First-principles data

1. Cu2HgI4 (P-42m): DFT (LDA) (remark: doubtful) CBM effective mass 0.21 m_e
2. Hf$_2$SnGeO$_8$ (C222): RS-DDH calculated band-gap energy 5.6 eV
3. intermetallic TaFeNiGa (I$\bar{4}$m2): DFT-r2SCAN total magnetic moment per atom 0.5 μB/atom
4. MgIn$_2$GeN$_4$ (I$\bar{4}$2m), -1.5% isotropic strain within the (100) plane: PET-OMAD-S (machine-learned potential) average volume per atom 13 A^3/atom